KNaCa2Cl2Br4 in Amm2 | TPSSh | calculated band gap 5.54 eV
InAl3PSb3 in R3m, -2% uniaxial strain parallel to [11-20] | DFT-PBEsol | volume 27.9 Å³/atom
Cd7S4Te3 in R3m | DFT-HSE06 (remark: doubtful: it includes the strain energy of another functional's geometry) | formation energy -0.66 eV/atom
LiTi2C in Cm | GAM | volume 14.8 Å³/atom
MgCu2GeTe2Se2 in Fmm2 | DFT-HSE06 | volume 25.6 Å³/atom
TiRuTe in F-43m | r2SCAN+rVV10 | calculated band gap 1.03 eV
CaDyIr2Al in C2 | DFT-PBEsol | density of states within about 0.4 eV of the Fermi level 1.361 states/eV per atom | spin polarisation near the Fermi level -64.46 % | largest spin moment on one atom 4.749 μB
Cu2Hg2In2TeS5 in P1 | DFT-r2SCAN (remark: without LO-TO splitting) | highest zone-center phonon 313 cm-1
Sc3Zr3Ru3Cu2Pt in Imm2 | PET-OMat-S (machine-learned potential) | transverse speed of sound in a polycrystal 2.368 km/s | elastic Debye temperature 306.1 K
PbHgTeSe in Cm | B1WC | calculated smallest direct gap 1.744 eV
Cs3PS4 in I-43m | DFT-PBEsol | lowest optical phonon at the zone centre (negative if imaginary) 34.05 cm⁻¹ | mean electronic relative permittivity 3.624 | long-wavelength refractive index (mean over directions) 1.904 | birefringence (extraordinary less ordinary index) 0.000
beta′-MoO3, -1% equibiaxial strain in (001) | DFT-PBEsol | energy relative to the unstrained cell 0.781 meV/atom | mean in-plane stress, positive in tension -0.973 GPa
CaFe3ZnAl in P2/m | DFT-PBEsol | formation energy -0.05 eV/atom
PdPtSi2 in Pmn21, on the lattice of CoPtSi2 | DFT-PBEsol | resistivity at 300 K 12.9 μΩ cm
K2PdF3Br in Amm2 | DFT-PBEsol | lowest optical phonon at the zone centre (negative if imaginary) 41.57 cm⁻¹
RbKNaRhH6 in P3m1 | DFT-r2SCAN | formation energy -0.41 eV/atom
MnCo2AuN in P4/mmm | DFT-HSE06 | volume 12.2 Å³/atom
Ca3CdRu2Zn6 in R3m | DFT-PBEsol | calculated band gap 0.00 eV
Mn2YBiO6 in R3 | HISS | electron effective mass 1.07 m_e
Sc3NiCu2 in Cmmm, P = 6 GPa | v2-sregTM | density of states within about 0.2 eV of the Fermi level 0.658 states/eV per atom
B2 MnPd in Pm-3m, +2% biaxial (110) strain at constant perpendicular cell length | mBEEF (remark: not the ground state) | density of states within about 0.2 eV of the Fermi level 0.524 states/eV per atom | spin polarisation near the Fermi level -39.57 % | largest spin moment on one atom 4.259 μB [expt.: unstrained MnPd (CuAuI type, P4/mmm): ordered moment = 4.4 μB (for Mn, 298 K, neutron diffraction)]
Au3Zn2Al in Cmmm, P = 2.5 GPa | DFT-PBEsol (remark: without LO-TO splitting) | highest zone-center phonon 265 cm-1
Ga2AlP3 in P3m1, +2% equibiaxial strain in (0001) | GLLB-SC | calculated band gap 2.40 eV
ScMg2Sb in P4/mmm | DFT-PBEsol | resistivity at 300 K 19.8 μΩ cm
CsLiGeF6 in P312 | DFT-r2SCAN | volume 16.7 Å³/atom
CdHgMg4S6 in P3m1 | MGGAC | hole mass (harmonic mean over directions) 0.592 m_e
HfZrTi2S8 in P3m1, -1% uniaxial strain along [11-20] | DFT (LDA) | volume 18.9 Å³/atom
Pt5Au in P4/mmm, P = 10 GPa | DFT-HSE06 | calculated band gap 0.00 eV
Pb3SnO6 in R-3 | TPSS (remark: doubtful: it includes the strain energy of another functional's geometry) | formation energy -1.19 eV/atom
CaLa2YRu in P4/mmm, on the lattice of SrLa2YRu | HISS+SOC | calculated band gap 0.00 eV
CdPbTeO6 in P312 | MS0 | electron effective mass 0.20 m_e
Ba3Ca4O7 in Immm, lattice fixed to that of Ba3Sr4O7 | DFT-r2SCAN | mean distance to the nearest neighbour 2.517 Å | mean distance from the Ca site to its 6 nearest neighbours 2.632 Å